Calculated properties

r²SCAN+rVV10 run on dehydrated a-SiO2 with 1.4 free OH groups per nm² and strained, exposed Si atoms, band of the O-H stretch of OH bonded to Si (one mode per cell) at the reacting site before the step O-H* + HfCl4 → O-HfCl3* + HCl, cell area 1.5 nm² (remark: not checked against measurements; one small patch, and a learned potential made the glass) finished: IR intensity per cell with the field normal to the surface = 5.3 km/mol